| formula | space group | case | theory | remark | result |
|---|---|---|---|---|---|
| the reaction SiH3N(CH3)2* → SiH2N(CH3)2* + H* on Si-terminated tetragonal MoSi2(112) precovered with 2.4 (CH3)3CN per nm² | - | 1.65 nm² cell | r²SCAN+rVV10//rev-vdW-DF2 | the same calculation in rev-vdW-DF2 missed its lab check on clean surfaces' barriers | activation barrier from the adsorbed reactant 1.23 eV; energy of the transition state relative to the gas-phase reactant 0.84 eV |
| a-InGaO (In:Ga = 1:5) | - | metal with a share of the trapped electrons at interstitial H (charge -1; with two electrons trapped on metals) | r2SCAN meta-GGA | such values missed their lab check, which had only other elements; a learned potential made the glass; some sites may ionize in a larger cell; most sites include a lasting rearrangement of the glass; most sites are probably less stable than at charge +1 | size of the quadrupole coupling C_Q of ¹¹⁵In (mean over 23 sites where that is In) 329 MHz; size of the quadrupole coupling C_Q of ¹¹⁵In (lowest of 23 sites where that is In) 185 MHz; size of the quadrupole coupling C_Q of ¹¹⁵In (highest of 23 sites where that is In) 477 MHz; scatter (1σ) of the size of the quadrupole coupling C_Q of ¹¹⁵In (over 23 sites where that is In) 69 MHz; size of the quadrupole coupling C_Q of ¹¹⁵In (mean over the 3 sites where it's bonded to 3 O) 333 MHz; size of the quadrupole coupling C_Q of ¹¹⁵In (mean over the 16 sites where it's bonded to 4 O) 342 MHz |
| cubic SiC | F-43m | C-site O at the (111) ISF, q = 0 | r²SCAN (VASP) | not checked against measurements; the charge may not stay on the guest; a lower structure may be missing | segregation energy (on the site nearest the fault plane, negative if bound) 0.558 eV; segregation energy (on the lowest site near the fault, negative if bound) 0.182 eV; change in the fault energy per 1% of sites (of the C sites, estimated for a dilute random solution) 30.4 mJ/m² |
| a-GaZnO (Ga:Zn = 1:1) | - | O atom (bonded to 3 Ga and 1 Zn; 3.37 Å from the defect) at an O vacancy holding one H (charge +1; as H on metal; the missing O was bonded to 2 Ga and 2 Zn; nearest metals Ga at 1.8 Å, Ga at 2.1 Å, Zn at 2.4 Å, Zn at 2.4 Å and Zn at 3.5 Å) | r2SCAN meta-GGA | not checked against measurements; a learned potential made the glass; without the cell's charged background, about 0.2 eV higher per unit of positive charge; with the core hole its sign may differ | initial-state O 1s binding-energy shift (relative to its element's mean in the defect-free film) 0.48 eV; initial-state O 1s binding-energy shift (relative to the same atom without the defect) 0.21 eV |
| fivefold-coordinated site on GaF$_{3}$(01-12) | - | reaction Ga(Me2amd)3* → Ga vacancy + Ga(Me2amd)3(g) (Me2amd = N,N'-dimethylacetamidinate) at a top Ga atom (originally bonded to 5 F), surface unit cell of 2.01 nm² | rev-vdW-DF2//r²SCAN+rVV10 | not checked against measurements; a state may be metastable | desorption energy of the etch product 3.66 eV |
| Mn at the coincidence interface of Ru(0001) with bcc Ta(110) | - | one solute atom per 0.76 nm², matched at 6:5 surface cells, rotated by 19.5°, Ta strained by 0.2% and -1.8% | DFT (PBEsol) | not checked against measurements; an idealized interface, with no sites tried inside the Ta | segregation energy from a substitutional site in bulk Ru (negative if bound) (most stable site) -0.07 eV |
| H_i in a-In-Sn-Zn-O (In:Sn:Zn = 4:1:1) | - | averaged over sites, Fermi level at E$_{C}$, chemical potential from ½H$_{2}$ | DD-PBE0 | a learned potential made the glass; not checked against measurements; some of its traps are shallow in r2SCAN, and may ionise in a larger cell | formation energy (charge -1) 0.68 eV |
| the first transition state in the aqueous cleavage of the Ge-Ge bond of GeH3-GeH3 (a cluster model of germanium) by NH2O⁻ | - | 3 further explicit waters, etchant at 1 mol/L, direct path with no adduct; at this point: Ge-O forms and Ge-Ge breaks | B3LYP-D4/C-PCM | the vibrations don't confirm a saddle | Ge-Ge distance (bond to the leaving group) 3.489 Å; magnitude of the imaginary frequency 28 cm-1; Ge-O distance (forming bond) 1.876 Å; angle between the forming bond and the bond to the leaving group 155 degrees |